thallium copper cobalt fluoride Tl2CuCo3F12 (P1) by r²SCAN+U → electrons per atom (filled shells, Tl 6s) 1.9, band centre from the valence band top (filled shells, Tl 6s) -3.14 eV, electrons per atom (filled shells, Tl 6p) 0.3, band centre from the valence band top (filled shells, Tl 6p) -3.92 eV, electrons per atom (filled shells, Cu 3d) 9.1, band centre from the valence band top (filled shells, Cu 3d) -2.09 eV
Co2MnFe3P6O24 (R3) by r²SCAN+U → effective density of valence states at 300 K 3e+20 per cm³, distance to the next valence band of its spin 0.01 eV, distance to the valence top of the other spin 0.09 eV
ZrCuNaSe2S (Cmcm) by r²SCAN shifted to the HSE06 gap → calculated onset above band gap 0.13 eV, onset of direct absorption at 10 per μm 2.20 eV, direct absorption at 589 nm 8.3 per μm, efficiency of an ideal solar cell 0.5 μm thick by direct absorption 28.6 %
intermetallic Ti2Au6In (C2/m) by r²SCAN → states at the Fermi level 0.37 per eV per atom
potassium silver indium fluoride K2AgInF6 (R-3) by r²SCAN → energy of formation -2.60 eV/atom
intermetallic LaAu2Al2 (P4/nmm) by r²SCAN → states at Fermi level with spin-orbit coupling 0.52 per eV per atom
calcium platinum phosphide Ca6PtP2 (P-62m) by r²SCAN+rVV10 → colour CIELAB (L*) 63, colour CIELAB (a*) 5, colour CIELAB (b*) 6, colour CIELAB (C*) 8
intermetallic La4Al (C2/m) by r²SCAN → volume 32.9 Å³/atom
SrAg5Ge2 (Immm) by r²SCAN → width of hyperbolic range 0.00 eV, mean interband ε2 from 800 to 2500 nm 25
rubidium beryllium chloride Rb3BeCl5 (I4/mcm) by r²SCAN+rVV10 → mean Bader charge (Rb) 0.87 e, mean Bader charge (Be) 1.72 e, mean Bader charge (Cl) -0.86 e
cesium gold iodide Cs4AuI3 (Cmmm) by r²SCAN+rVV10 → volume 53.9 Å³/atom
intermetallic Pt4Ag (R-3m) by r²SCAN → mean Bader charge (Pt) -0.05 e, mean Bader charge (Ag) 0.21 e
intermetallic Zr3Tc2Au (P4/mmm) by r²SCAN → colour CIELAB (L*) 77, colour CIELAB (a*) 0.00, colour CIELAB (b*) -3, colour CIELAB (C*) 3
KLiMgCl4 (P21/m) by r²SCAN+rVV10 shifted to the HSE06 gap → refractive index at long wavelengths 1.61, electronic permittivity 2.60, refractive index at 589 nm 1.63, birefringence at long wavelengths 0.016, birefringence at 589 nm 0.017, Abbe number 50
sodium mercury indium bromide Na2HgIn2Br6 (C2/m) by r²SCAN+rVV10 → band centre from the valence band top (filled shells, Br 4p) -2.16 eV
LaGd(PO4)2 (I-4m2) by r²SCAN → magnetisation 0.52 T